Calculated properties

Q: What does DD-r²SCAN give for Sn_Hf–Mg_Hf in monoclinic hafnium oxide [P21/c] (in its lowest form at each charge) (remark: the pair may not be bound; its two charges lie on unlike sites or axes; not checked against measurements)?
A: The (-2/-4) charge transition level above the VBM is 5.47 eV, the pressure dependence of the (-2/-4) level above E_V, d(E_T − E_V)/dP is 57 meV/GPa and the d[E_C − ε(-2/-4)]/dP is -49 meV/GPa.

Q: What does dielectric-dependent range-separated hybrid r²SCAN give for Si on S's site in free-standing monolayer 1T-ZrS2 (remark: one charge is never the lowest in HSE06 (negative U); a charge is only barely stable; such values missed their lab check)?
A: The (-1/-2) charge transition level above the VBM is 2.31 eV, the (-1/-2) charge transition level below the CBM is 0.55 eV and the (-1/-2) charge transition level relative to the vacuum level is -5.20 eV.

Q: What does r²SCAN with HSE06 band edges give for the Mn_Al defect in tetragonal InAlP2 [P-4m2] (remark: less sure for a partly filled d or f shell; this method missed its lab check)?
A: The (0/-1) charge transition level above the VBM is 0.63 eV and the (0/-1) charge transition level below the CBM is 1.63 eV.

Task: estimate the r²SCAN result for C_i–Sc_Si in 4H-silicon carbide [P63mc] (on the quasi-cubic site of Si, net spin 0 μB at charge -1 and 1 μB at charge -2) (remark: this method missed its lab check).
Answer: (-1/-2) charge transition level above the VBM 2.32 eV and (-1/-2) charge transition level below the CBM 0.29 eV

Task: estimate the HISS result for the Mn_Ti defect in rutile (titanium dioxide) (net spin 3 μB at charge 0 and 4 μB at charge -1) (remark: depends on the cell's size; this method missed its lab check).
Answer: (0/-1) charge transition level above the VBM 1.75 eV and (0/-1) charge transition level below the CBM 2.41 eV

Task: estimate the r²SCAN+rVV10+SOC result for Ca-for-W substitution in a freestanding 2H-phase WS2 monolayer (remark: depends on the cell's size; such values missed their lab check).
Answer: (+1/0) charge transition level above the VBM -0.23 eV, (+1/0) charge transition level below the CBM 1.94 eV and (+1/0) charge transition level relative to the vacuum level -5.96 eV

Q: What does PBEsol on r²SCAN geometries give for an extra Mg atom in amorphous Na2Si2O5 (mean over cells' lowest sites) (remark: not checked against measurements; a learned potential made the glass; a charge between them is left out, as it didn't stay on the guest)?
A: The (+2/0) charge transition level above the VBM is 3.15 eV.

Task: estimate the DD-RSH-CAM result for the Zn_Hf defect in HfZrO4 (HZO) [P21] (an ordered alloy).
Answer: (+2/0) charge transition level above the VBM 1.82 eV and (+2/0) charge transition level below the CBM 4.90 eV

Task: estimate the HISS result for the Sr_Zr defect in baddeleyite (zirconia) (net spin 2 μB at charge +2 and 1 μB at charge +1, in a metastable form at charge +1) (remark: the same atoms are lower as another defect; the host itself traps this carrier about as well; this method missed its lab check).
Answer: (+2/+1) charge transition level above the VBM 0.91 eV and (+2/+1) charge transition level below the CBM 5.23 eV

Task: estimate the HISS result for Au on Si's site next to interstitial Si in diamond cubic Si [Fd-3m] (net spin 1 μB at charge 0 and 0 μB at charge -1, in a metastable form at charge 0) (remark: it has rearranged away from the named sites; one charge is never the lowest (negative U); this method missed its lab check).
Answer: (0/-1) charge transition level above the VBM 0.88 eV and (0/-1) charge transition level below the CBM 0.54 eV

Task: estimate the r²SCAN+rVV10+SOC result for substitutional Co on the Hf site in freestanding 1T-HfSe2 monolayer (remark: depends on the cell's size; a carrier spreads over the cell; such values missed their lab check).
Answer: (0/-1) charge transition level above the VBM 0.18 eV, (0/-1) charge transition level below the CBM 0.60 eV and (0/-1) charge transition level relative to the vacuum level -5.53 eV

Q: What does HSE06 give for the Os_Mg defect in rock salt magnesium oxide (net spin 2 μB at charge +2 and 1 μB at charge +1)?
A: The (+2/+1) charge transition level above the VBM is 2.50 eV and the (+2/+1) charge transition level below the CBM is 4.04 eV.

Task: estimate the DD-r²SCAN result for N on O's site next to interstitial Zn in wurtzite ZnO [P63mc] (in its lowest form at each charge) (remark: not checked against measurements).
Answer: (+2/+1) charge transition level above the VBM 0.64 eV, pressure dependence of the (+2/+1) level above E_V, d(E_T − E_V)/dP -21 meV/GPa and d[E_C − ε(+2/+1)]/dP 37 meV/GPa

Task: estimate the DD-r²SCAN result for Si on Al's site next to a vacancy of Al in wurtzite AlN [P63mc] (net spin 2 μB at charge +2 and 3 μB at charge +1, in a metastable form at charge +2) (remark: may be a broken-symmetry spin state; the spin is unsure; the pair isn't bound at some charges).
Answer: (+2/+1) charge transition level above the VBM 0.77 eV and (+2/+1) charge transition level below the CBM 5.87 eV

Task: estimate the r²SCAN result for Zr on Si's site next to interstitial Cu in α-quartz SiO2 [P3221] (in its lowest form at each charge) (remark: not checked against measurements).
Answer: (+2/+1) charge transition level above the VBM 0.72 eV, pressure dependence of the (+2/+1) level above E_V, d(E_T − E_V)/dP 75 meV/GPa and d[E_C − ε(+2/+1)]/dP 18 meV/GPa

Task: estimate the HSE06 result for the C_Te + V_Te pair on opposite faces of a free-standing 2H-MoTe2 monolayer (remark: the defect holds the carrier little better than the perfect sheet does; such values missed their lab check).
Answer: (-1/-2) charge transition level above the VBM 1.76 eV, (-1/-2) charge transition level below the CBM -0.19 eV and (-1/-2) charge transition level relative to the vacuum level -3.46 eV

Q: What does DD-r²SCAN give for the F_O defect in quartz-type germanium dioxide (net spin 1 μB at charge 0 and 0 μB at charge -1, in a metastable form at charge 0) (remark: one charge is never the lowest (negative U); it has rearranged away from the named sites)?
A: The (0/-1) charge transition level above the VBM is 5.12 eV and the (0/-1) charge transition level below the CBM is 2.70 eV.

Q: What does DD-r²SCAN give for Ti on Al's site in zinc-blende AlAs [F-43m] (in its lowest form at each charge) (remark: not checked against measurements)?
A: The (+1/0) charge transition level above the VBM is 0.83 eV, the pressure dependence of the (+1/0) level above E_V, d(E_T − E_V)/dP is 16 meV/GPa and the d[E_C − ε(+1/0)]/dP is -34 meV/GPa.

Q: What does DD-r²SCAN give for v_F–v_F in alpha-calcium fluoride (in its lowest form at each charge) (remark: not checked against measurements)?
A: The (+1/0) charge transition level above the VBM is 9.79 eV, the pressure dependence of the (+1/0) level above E_V, d(E_T − E_V)/dP is 5 meV/GPa and the d[E_C − ε(+1/0)]/dP is 66 meV/GPa.

Q: What does DD-PBE0 on r²SCAN geometries give for amorphous SrTiO3 with one added Ni atom (mean over cells' lowest sites) (remark: not checked against measurements; a learned potential made the glass)?
A: The (+3/+2) charge transition level above the VBM is 1.24 eV, the (+2/+1) charge transition level above the VBM is 3.56 eV and the (+1/0) charge transition level above the VBM is 4.55 eV.

Q: What does DD-RSH-CAM give for the Y_Si defect in beta-silicon nitride [P63/m] (remark: the carriers may be the host's own; a charge may not be stable; this method missed its lab check)?
A: The (-1/-3) charge transition level above the VBM is 6.36 eV and the (-1/-3) charge transition level below the CBM is 0.51 eV.

Q: What does DD-r²SCAN give for the Pb_Ga defect in β-gallium oxide [C2/m] (on the Ga site with 6 O neighbours at a mean 2.00 Å, net spin 0 μB at charge +1 and 1 μB at charge 0) (remark: one charge is never the lowest (negative U))?
A: The (+1/0) charge transition level above the VBM is 4.15 eV and the (+1/0) charge transition level below the CBM is 1.39 eV.

Q: What does HISS give for H_i–Sn_C in diamond (carbon) (net spin 0 μB at charge +1 and 1 μB at charge 0) (remark: the pair isn't bound at some charges; this method missed its lab check)?
A: The (+1/0) charge transition level above the VBM is 3.06 eV and the (+1/0) charge transition level below the CBM is 2.96 eV.

Q: What does HISS give for vanadium at the lanthanum position in hexagonal lanthanum oxide (net spin 2 μB at charge 0 and 3 μB at charge -1) (remark: this method missed its lab check)?
A: The (0/-1) charge transition level above the VBM is 4.70 eV and the (0/-1) charge transition level below the CBM is 1.19 eV.